| crystal | symmetry | theory | abs. cross section per particle volume (small sphere in water, 400–700 nm) [μm²/μm³] | abs. cross section per particle volume (small sphere in water, 700–1350 nm) [μm²/μm³] |
|---|---|---|---|---|
| Ag3Zn2Ga4 | P3m1 | r2SCAN | 6.5 | 1.7 |
| Ca5LaTl6 | Cmmm | r2SCAN | 25 | 4.9 |
| MgCo6Ge6 | P6/mmm | r2SCAN | 14 | 4.6 |
| KRhP | P4/nmm | r2SCAN+rVV10 | 19 | 15 |
| Mg2Rh5PtB2 | P4/mbm | r2SCAN | 16 | 4.1 |
| Ba2Pt4CuGa3 | P-4m2 | r2SCAN | 23 | 6.6 |
| Y2Ir3CuSi4 | P-4m2 | r2SCAN | 26 | 4.7 |
| Mo3RuBe8 | P3m1 | r2SCAN | 10 | 3.9 |
| Pt | P63/mmc | r2SCAN | 12 | 1.8 |
| LaIr2SnSb | P4/nmm | r2SCAN | 17 | 6.3 |
| Zr7In | Fm-3m | r2SCAN | 17 | 4.5 |
| Sc4ZrRu | P4/mmm | r2SCAN | 18 | 5.5 |
| La2Pd12Si7 | P-3 | r2SCAN | 19 | 5.4 |
| NiPdS4 | C2/c | r2SCAN+rVV10 | 11 | 5.2 |
| TiFe4P2 | P42/mnm | r2SCAN | 14 | 5.0 |
| CaMg2Au2Zn2 | R-3m | r2SCAN | 30 | 3.4 |
| BaZnSn | P-6m2 | r2SCAN | 13 | 4.1 |
| PdPtGe2 | P-3m1 | r2SCAN | 19 | 6.1 |
| Ba2RhCuZn6 | Fm-3m | r2SCAN | 14 | 7.7 |
| BaPd4B | P6/mmm | r2SCAN | 17 | 6.7 |
| Rb3Cu2F6 | I4/mmm | r2SCAN+U | 1.4 | 1.1 |
| RuSi | P21/c | r2SCAN | 8.1 | 5.2 |
| La2MgNi3Sb4 | P-4m2 | r2SCAN | 15 | 5.8 |
| Ir5Pt | P4/mmm | r2SCAN | 7.3 | 1.7 |